formula & space group & system & theory & result \\
\hline
tetragonal CeSbTe & P4/nmm & 121Sb Mössbauer spectrum & r2SCAN+rVV10 & isomer shift against InSb (Sb) -1.05 mm/s; quadrupole coupling (Sb) 18.79 mm/s; field gradient Vzz (Sb) -42.9 ×10²¹ V/m²; field gradient's asymmetry (Sb) 0.00 \\
Fr5CuSb2 & R-3m & 121Sb Mössbauer spectrum & r2SCAN+rVV10 & isomer shift against InSb (Sb) 0.89 mm/s; quadrupole coupling (Sb) -0.06 mm/s; field gradient Vzz (Sb) 0.133 ×10²¹ V/m²; field gradient's asymmetry (Sb) 0.00 \\
Ba3InSb2O9 & P-3m1 & 121Sb Mössbauer spectrum & DFT (r2SCAN) & isomer shift against InSb (Sb) 2.78 mm/s; quadrupole coupling (Sb) 0.46 mm/s; field gradient Vzz (Sb) -1.06 ×10²¹ V/m²; field gradient's asymmetry (Sb) 0.00 \\
tetragonal Ba$_{2}$Sr$_{2}$BiSbO & I4mm & 121Sb Mössbauer spectrum & r2SCAN+rVV10 & isomer shift against InSb (Sb) 1.50 mm/s; quadrupole coupling (Sb) 0.24 mm/s; field gradient Vzz (Sb) -0.56 ×10²¹ V/m²; field gradient's asymmetry (Sb) 0.00 \\
stibivanite-2O (VSb$_{2}$O$_{5}$) & - & 121Sb Mössbauer spectrum & DFT (r2SCAN) & isomer shift against InSb (Sb) -3.90 mm/s; quadrupole coupling (Sb) 16.34 mm/s; field gradient Vzz (Sb) -37.3 ×10²¹ V/m²; field gradient's asymmetry (Sb) 0.25 \\
Pd2Sn4Sb & R-3m & 121Sb Mössbauer spectrum & DFT (r2SCAN) & isomer shift against InSb (Sb) -2.62 mm/s; quadrupole coupling (Sb) -5.75 mm/s; field gradient Vzz (Sb) 13.1 ×10²¹ V/m²; field gradient's asymmetry (Sb) 0.00 \\
Au2SbP2 & C2/m & 121Sb Mössbauer spectrum & DFT (r2SCAN) & isomer shift against InSb (Sb) -2.85 mm/s; quadrupole coupling (Sb) 5.71 mm/s; field gradient Vzz (Sb) 13.0 ×10²¹ V/m²; field gradient's asymmetry (Sb) 0.99 \\
La6Sb2Te3S & C2/m & 121Sb Mössbauer spectrum & r2SCAN+rVV10 & isomer shift against InSb (Sb) 1.17 mm/s; quadrupole coupling (Sb) -0.69 mm/s; field gradient Vzz (Sb) 1.57 ×10²¹ V/m²; field gradient's asymmetry (Sb) 0.46 \\
monoclinic Hf$_{4}$AuSb & C2/m & 121Sb Mössbauer spectrum & DFT (r2SCAN) & isomer shift against InSb (Sb) 1.46 mm/s; quadrupole coupling (Sb) -4.74 mm/s; field gradient Vzz (Sb) 10.8 ×10²¹ V/m²; field gradient's asymmetry (Sb) 0.56 \\
monoclinic BiSbAs & C2/m & 121Sb Mössbauer spectrum & r2SCAN+rVV10 & isomer shift against InSb (Sb) -2.34 mm/s; quadrupole coupling (Sb) -2.78 mm/s; field gradient Vzz (Sb) 6.33 ×10²¹ V/m²; field gradient's asymmetry (Sb) 0.95 \\
hexagonal Hf$_{3}$Zr$_{3}$CuSb$_{2}$ & P$\bar{6}$2m & 121Sb Mössbauer spectrum & DFT (r2SCAN) & isomer shift against InSb (Sb) 2.27 mm/s; quadrupole coupling (Sb) -1.12 mm/s; field gradient Vzz (Sb) 2.55 ×10²¹ V/m²; field gradient's asymmetry (Sb) 0.00 \\
rhombohedral Ca$_{2}$YSbO$_{6}$ & R3 & 121Sb Mössbauer spectrum & DFT (r2SCAN) & isomer shift against InSb (Sb) 8.29 mm/s; quadrupole coupling (Sb) -0.31 mm/s; field gradient Vzz (Sb) 0.71 ×10²¹ V/m²; field gradient's asymmetry (Sb) 0.00 \\
tetragonal MnAu$_{7}$In$_{2}$Sb$_{2}$ & I4/mmm & 121Sb Mössbauer spectrum & DFT (r2SCAN) & isomer shift against InSb (Sb) -2.39 mm/s; quadrupole coupling (Sb) 1.45 mm/s; field gradient Vzz (Sb) -3.31 ×10²¹ V/m²; field gradient's asymmetry (Sb) 0.12 \\
Li5SbS3I2 & Pnnm & 121Sb Mössbauer spectrum & DFT (r2SCAN) & isomer shift against InSb (Sb) -3.57 mm/s; quadrupole coupling (Sb) 11.82 mm/s; field gradient Vzz (Sb) -27.0 ×10²¹ V/m²; field gradient's asymmetry (Sb) 0.02 \\
tetragonal LaRuSbO & P4/nmm & 121Sb Mössbauer spectrum & DFT (r2SCAN) & isomer shift against InSb (Sb) 1.43 mm/s; quadrupole coupling (Sb) 2.77 mm/s; field gradient Vzz (Sb) -6.31 ×10²¹ V/m²; field gradient's asymmetry (Sb) 0.00 \\
FrK2Sb & Fm-3m & 121Sb Mössbauer spectrum & r2SCAN+rVV10 & isomer shift against InSb (Sb) 1.06 mm/s; quadrupole coupling (Sb) 0.00 mm/s \\
rhombohedral ordered BiSb$_{0.5}$As$_{0.5}$ & R3m & 121Sb Mössbauer spectrum & r2SCAN+rVV10 & isomer shift against InSb (Sb) -2.08 mm/s; quadrupole coupling (Sb) 1.42 mm/s; field gradient Vzz (Sb) -3.25 ×10²¹ V/m²; field gradient's asymmetry (Sb) 0.00 \\
tetragonal PuSbOSe$_{2}$ & P4/nmm & 121Sb Mössbauer spectrum & r2SCAN+rVV10 & isomer shift against InSb (Sb) -5.57 mm/s; quadrupole coupling (Sb) 0.80 mm/s \\
tetragonal Pd$_{6}$CuSb & P4/mmm & 121Sb Mössbauer spectrum & DFT (r2SCAN) & isomer shift against InSb (Sb) 0.91 mm/s; quadrupole coupling (Sb) 0.96 mm/s; field gradient Vzz (Sb) -2.20 ×10²¹ V/m²; field gradient's asymmetry (Sb) 0.00 \\
tetragonal In$_{12}$Sn$_{3}$Sb & P4/mmm & 121Sb Mössbauer spectrum & DFT (r2SCAN) & isomer shift against InSb (Sb) -2.76 mm/s; quadrupole coupling (Sb) -0.37 mm/s \\
orthorhombic Pd$_{3}$Sb & Pmmn & 121Sb Mössbauer spectrum & DFT (r2SCAN) & isomer shift against InSb (Sb) 1.46 mm/s; quadrupole coupling (Sb) -1.19 mm/s; field gradient Vzz (Sb) 2.72 ×10²¹ V/m²; field gradient's asymmetry (Sb) 0.87 \\
trigonal LaAuSb & P3m1 & 121Sb Mössbauer spectrum & r2SCAN+rVV10 & isomer shift against InSb (Sb) 1.33 mm/s; quadrupole coupling (Sb) 4.73 mm/s; field gradient Vzz (Sb) -10.8 ×10²¹ V/m²; field gradient's asymmetry (Sb) 0.00 \\
monoclinic LaMo$_{2}$SbO$_{9}$ & C2/c & 121Sb Mössbauer spectrum & DFT (r2SCAN) & isomer shift against InSb (Sb) -3.78 mm/s; quadrupole coupling (Sb) 17.63 mm/s; field gradient Vzz (Sb) -40.2 ×10²¹ V/m²; field gradient's asymmetry (Sb) 0.06 \\
trigonal NiRuSbO$_{6}$ & P$\bar{3}$1c & 121Sb Mössbauer spectrum & DFT (r2SCAN) & isomer shift against InSb (Sb) 7.05 mm/s; quadrupole coupling (Sb) -2.41 mm/s; field gradient Vzz (Sb) 5.49 ×10²¹ V/m²; field gradient's asymmetry (Sb) 0.25 \\
NiSbS & P21/c & 121Sb Mössbauer spectrum & DFT (r2SCAN) & isomer shift against InSb (Sb) -2.18 mm/s; quadrupole coupling (Sb) -12.65 mm/s; field gradient Vzz (Sb) 28.8 ×10²¹ V/m²; field gradient's asymmetry (Sb) 0.36 \\
orthorhombic Pb$_{4}$Hf$_{2}$Sb$_{2}$O$_{13}$ & Imm2 & 121Sb Mössbauer spectrum & DFT (r2SCAN) & isomer shift against InSb (Sb) 8.44 mm/s; quadrupole coupling (Sb) -3.44 mm/s; field gradient Vzz (Sb) 7.84 ×10²¹ V/m²; field gradient's asymmetry (Sb) 0.12 \\
monoclinic Ca$_{3}$SbP & C2/m & 121Sb Mössbauer spectrum & r2SCAN+rVV10 & isomer shift against InSb (Sb) 1.55 mm/s; quadrupole coupling (Sb) -1.37 mm/s; field gradient Vzz (Sb) 3.13 ×10²¹ V/m²; field gradient's asymmetry (Sb) 0.54 \\
orthorhombic PuHgInSb & Pmmm & 121Sb Mössbauer spectrum & r2SCAN+rVV10 & isomer shift against InSb (Sb) -0.61 mm/s; quadrupole coupling (Sb) -14.15 mm/s; field gradient Vzz (Sb) 32.3 ×10²¹ V/m²; field gradient's asymmetry (Sb) 0.24 \\
monoclinic AgSbH$_{2}$Cl$_{8}$ & C2/m & 121Sb Mössbauer spectrum & r2SCAN+rVV10 & isomer shift against InSb (Sb) 4.41 mm/s; quadrupole coupling (Sb) 1.86 mm/s; field gradient Vzz (Sb) -4.24 ×10²¹ V/m²; field gradient's asymmetry (Sb) 0.17 \\
Au4Sb & I4/m & 121Sb Mössbauer spectrum & DFT (r2SCAN) & isomer shift against InSb (Sb) -4.11 mm/s; quadrupole coupling (Sb) 0.14 mm/s; field gradient Vzz (Sb) -0.33 ×10²¹ V/m²; field gradient's asymmetry (Sb) 0.00 \\
monoclinic Tl$_{3}$InSb$_{2}$Se$_{6}$ & C2/m & 121Sb Mössbauer spectrum & r2SCAN+rVV10 & isomer shift against InSb (Sb) -7.92 mm/s; quadrupole coupling (Sb) -0.13 mm/s; field gradient Vzz (Sb) 0.31 ×10²¹ V/m²; field gradient's asymmetry (Sb) 0.54 \\
rhombohedral Hf$_{3}$Ru$_{4}$Sb & R$\bar{3}$m & 121Sb Mössbauer spectrum & DFT (r2SCAN) & isomer shift against InSb (Sb) 3.20 mm/s; quadrupole coupling (Sb) 0.38 mm/s; field gradient Vzz (Sb) -0.86 ×10²¹ V/m²; field gradient's asymmetry (Sb) 0.00 \\